{"formula": "PdFeOTe", "sg": "P4/nmm", "case": "at a pressure of 4.5 GPa", "xc": "DFT-PBEsol", "theoretical electronic band gap [eV]": 0.00}
{"formula": "Na2LiAs", "sg": "P6_3/mmc", "xc": "LDA (VWN)", "theoretical electronic band gap [eV]": 0.40}
{"formula": "CsBaSb", "sg": "P4/nmm", "xc": "r2SCAN0", "theoretical electronic band gap [eV]": 2.27}
{"formula": "Ru3Zn", "sg": "Pmmm", "xc": "PBEsol+DMFT", "theoretical electronic band gap [eV]": 0.00}
{"formula": "Mn2N", "sg": "P63/mmc", "case": "+1.2% biaxial strain in the (0001) plane", "xc": "HSE12s", "theoretical electronic band gap [eV]": 0.00}
{"formula": "CdInAlSe3Te", "sg": "P1", "case": "+2.4% uniaxial strain along [100]", "xc": "hybrid DFT (HSE06)", "theoretical electronic band gap [eV]": 2.14}
{"formula": "Na2CdSnO4", "sg": "I-4", "xc": "hybrid DFT (HSE06)", "theoretical electronic band gap [eV]": 3.14}
{"formula": "Nb3Ni2", "sg": "I4/mmm", "xc": "hybrid DFT (HSE06)", "theoretical electronic band gap [eV]": 0.00}
{"formula": "LaAuS2", "sg": "P2_1/m", "case": "+3.6% strain along the [100] axis, no transverse cell relaxation", "xc": "PBEsol+D3", "theoretical electronic band gap [eV]": 1.29}
{"formula": "Mg6TiNb2Pb3", "sg": "C2/m", "xc": "hybrid DFT (HSE06)", "theoretical electronic band gap [eV]": 0.00}
{"formula": "SrPb3S4", "sg": "Pm-3m", "xc": "DFT (r2SCAN)", "theoretical electronic band gap [eV]": 0.80}
{"formula": "HfTi2Cu3", "sg": "P-3m1", "case": "in the HfTi2Zn3 lattice", "xc": "hybrid DFT (HSE06)", "theoretical electronic band gap [eV]": 0.00}
{"formula": "Y2ZrAl6", "sg": "P6/mmm", "case": "in the Sc2ZrAl6 lattice", "xc": "HISS", "theoretical electronic band gap [eV]": 0.00}
{"formula": "ScPOTeSe2", "sg": "P1", "xc": "DD-RSH-CAM", "theoretical electronic band gap [eV]": 1.96}
{"formula": "Rb2SICl3Br2", "sg": "Fmm2", "xc": "DD-r2SCANH", "theoretical electronic band gap [eV]": 2.85}
{"formula": "TiVNb2O8", "sg": "Immm", "xc": "hybrid DFT (HSE06)", "remark": "doubtful", "theoretical electronic band gap [eV]": 0.59}